First-principles data

Crystal	Space group	System	Method	Remark	Result
AgPd15Sn4	P4/mmm, #123	point defect Ga_{Sn} (site 2 of 2), 1/8 substitution	DFT (PBEsol)	-	density of states within about 0.4 eV of the Fermi level 0.696 states/eV per atom
AuLa2Mg4Pd	Amm2, #38	neutral point defect N_{i}, 32-atom simulation cell	r2SCAN+SOC	-	density of states within about 0.4 eV of the Fermi level 0.549 states/eV per atom
In3Pt2	P-3m1, #164	point defect Pd_{Pt}, 1/18 substitution	HISS	-	density of states within about 0.4 eV of the Fermi level 0.185 states/eV per atom
BrOTi	Pmmn, #59	-	DFT-LDA	-	density of states within about 0.4 eV of the Fermi level 0.548 states/eV per atom
IrMg2Zn2	C2/c, #15	point defect Au_{Zn}, 1/12 substitution	DFT-LDA	-	density of states within about 0.4 eV of the Fermi level 0.334 states/eV per atom
Mg14NiSn	P-6m2, #187	-	DFT-LDA	-	density of states within about 0.4 eV of the Fermi level 0.343 states/eV per atom
Ge6Nb2Ta	C222, #21	-	DFT-LDA	-	density of states within about 0.4 eV of the Fermi level 0.350 states/eV per atom
AuCu2Pd5	I4/mmm, #139	-	DFT (PBEsol)	-	density of states within about 0.4 eV of the Fermi level 0.892 states/eV per atom
CoGe2LaSi	Fmm2, #42	-	mBEEF	-	density of states within about 0.4 eV of the Fermi level 0.344 states/eV per atom
PtSi3Y2	P6/mmm, #191	point defect Au_{Pt}, 1/4 substitution	HSE06 hybrid DFT	-	density of states within about 0.4 eV of the Fermi level 0.271 states/eV per atom
Ga3Nb4Ta	C2/c, #15	-	r2SCAN+SOC	-	density of states within about 0.4 eV of the Fermi level 0.605 states/eV per atom
Co3NiS6Se2	C2/m, #12	-	r2SCAN meta-GGA	-	density of states within about 0.4 eV of the Fermi level 0.532 states/eV per atom
SnTi2	P63/mmc, #194	-	r2SCAN meta-GGA	doubtful: the cells may be in different spin or electronic states, so their differences needn't come from the stated change	density of states within about 0.4 eV of the Fermi level 0.744 states/eV per atom
Ag8Cu4Al15In	R3m	-	SOGGA11	-	density of states within about 0.4 eV of the Fermi level 0.346 states/eV per atom
Pd9Ti2Y	P4/mmm, #123	neutral point defect Ti_{Pd} (site 2 of 4), 24-atom simulation cell	r2SCAN meta-GGA	-	density of states within about 0.4 eV of the Fermi level 0.515 states/eV per atom
A15 V3Pd	Pm-3n	Ca substituting for V, 16.7% Ca	r2SCAN meta-GGA	-	density of states within about 0.4 eV of the Fermi level 1.093 states/eV per atom; spin polarisation near the Fermi level -2.14 %; net spin moment of the cell 0.731 μB; largest spin moment on one atom 2.162 μB
RuNi3Pt2	Amm2	-	DFT (PBEsol)	-	density of states within about 0.4 eV of the Fermi level 1.606 states/eV per atom; spin polarisation near the Fermi level -25.70 %; largest spin moment on one atom 0.782 μB; energy of mixing from RuNi5 and RuPt5 in the Amm2 structure -49.78 meV/atom
AlSnTi2	P4/mmm, #123	neutral point defect Xe_{i}, 32-atom simulation cell	r2SCAN meta-GGA	-	density of states within about 0.4 eV of the Fermi level 0.692 states/eV per atom
CHf3N3V	Amm2, #38	neutral point defect Va_{V}, 32-atom simulation cell	r2SCAN meta-GGA	-	density of states within about 0.4 eV of the Fermi level 0.212 states/eV per atom; spin polarisation near the Fermi level 5.86 %; net spin moment of the cell 4.807 μB; largest spin moment on one atom 1.648 μB
CoNiAuCuN	Pmmm	-	DFT (PBEsol)	-	density of states within about 0.4 eV of the Fermi level 0.752 states/eV per atom; spin polarisation near the Fermi level -38.85 %; largest spin moment on one atom 1.065 μB; energy of mixing from Ni2AuCuN and Co2AuCuN in the P4/mmm structure 3.747 meV/atom
Sc4AsSb2Bi	P2/m	neutral As-on-Bi antisite, 32-atom cell	WC	-	density of states within about 0.4 eV of the Fermi level 0.219 states/eV per atom
hexagonal PZr	-	point defect Hf_{Zr}, 1/16 substitution	DFT-LDA	-	density of states within about 0.4 eV of the Fermi level 0.309 states/eV per atom
Cu15In4	P4/mmm, #123	point defect Pt_{Cu} (site 2 of 6), x_Pt = 6.67%	BLYP	-	density of states within about 0.4 eV of the Fermi level 0.298 states/eV per atom
MgRh3Zn2O8	R-3m	neutral Mg-on-Rh antisite, 28-atom cell	HSE06 hybrid DFT	-	density of states within about 0.4 eV of the Fermi level 0.253 states/eV per atom
Cr23C6	Fm-3m	Ca substituting for Cr (12-fold site), 1 in 23	v2-sregTM	-	density of states within about 0.4 eV of the Fermi level 0.821 states/eV per atom
Cu3Au-type Pt3Ti	-	point defect Y_{Pt}, 1/24 substitution	DFT-LDA	-	density of states within about 0.4 eV of the Fermi level 0.740 states/eV per atom
FeMnSi2	Fm-3m, #225	-	optB86b-vdW	-	density of states within about 0.4 eV of the Fermi level 0.744 states/eV per atom
MoN6TaW4	P3m1, #156	neutral point defect v_{W} (site 4 of 4), 48-atom simulation cell	DFT (PBEsol)	-	density of states within about 0.4 eV of the Fermi level 0.582 states/eV per atom
ordered W0.875Mo0.125	Im-3m, #229	neutral point defect v_{Mo}, 32-atom simulation cell	HSE06 hybrid DFT	-	density of states within about 0.4 eV of the Fermi level 0.351 states/eV per atom
FePd6Al	P4/mmm	neutral Pd-on-Al antisite, 32-atom cell	DFT (PBEsol)	-	density of states within about 0.4 eV of the Fermi level 0.879 states/eV per atom; spin polarisation near the Fermi level -16.18 %; net spin moment of the cell 16.42 μB; largest spin moment on one atom 3.272 μB
AsIn4N3	Pmm2, #25	point defect Si_{In} (next to 2 N), 1/16 substitution	DFT (PBEsol)	-	density of states within about 0.4 eV of the Fermi level 0.088 states/eV per atom
Y2AgZn4Al3	P-4m2	neutral Zn vacancy (site 3 of 3), 30-atom cell	r2SCAN+D3(BJ)	-	density of states within about 0.4 eV of the Fermi level 0.424 states/eV per atom